Simulation summary

α-cristobalite SiO2(101) with 4.9 single silanols per nm², band of the wag of CH2 bonded to two C (one mode per cell) at the reacting site after the step O-H* + Si(nPr)Cl3 → O-Si(nPr)Cl2* + HCl, 1.6 nm² cell by GGA-PBEsol (remark: such values missed their lab check in r2SCAN+rVV10; the product may have lower forms) => harm. freq. 1307 cm-1
Si(100)-(2×1), with one H on each dimer atom, band of the antisymmetric C-H stretch of CH2 bonded to C and Si (mixed with the antisymmetric C-H stretch of CH2 bonded to two C; one mode per cell) at the reacting site after the step Si-H* + Si(nPr)(OMe)3 → Si-Si(nPr)(OMe)2* + MeOH, 1.2 nm² cell by GGA-PBEsol (remark: the product may have lower forms) => harm. freq. 2983 cm-1
β-Si3N4(0001) with 6.0 Si-H and 6.0 NH per nm², band of the bend of SiH bonded to three N (mixed with the antisymmetric Si-N stretch of NH bonded to two Si; the higher in wavenumber of 2 such; 3 modes per cell), 1.5 nm² cell by rev-vdW-DF2 (remark: such values missed their lab check in r2SCAN+rVV10; less sure, as it couples to atoms that were held) => harmonic band position averaged over modes with intensities as weights 904 cm-1
germanium, F-P pair (F_{i}–P_{Ge}), at the measured lattice, charge 0, C3v symmetry, local vibrational mode: the 2nd highest of 2, shared by the defect's F and P by HSE (remark: the cell may be too small) => ω_harm (64-site cell, 1 k-point) 314 cm-1
4H-SiC (space group P63mc), interstitial B, 4H polytype, charge +1, C3v symmetry, local vibrational mode: the 2nd highest of 2, mostly of atoms other than the defect's B, in a phonon gap by HSE06 at r2SCAN's lattice (remark: its lab check passed, but had no case like this) => harm. freq. 665 cm-1
α-aluminum(III) oxide (space group R-3c), O-H pair (O_{i}–H_{i}), charge -1, C1 symmetry, local vibrational mode: the 3rd highest of 5, shared by the defect's O and H by r²SCAN => harm. freq. 1054 cm-1, ω_harm (80-site cell, 1 k-point) 1064 cm-1, harmonic vibrational frequency with ¹⁸O substituted for ¹⁶O at the defect O atom 1047 cm-1, ¹⁸O-labelled mode wavenumber in the harmonic approximation (label replacing one ¹⁶O at 0.99 Å from the H of the defect) 1043 cm-1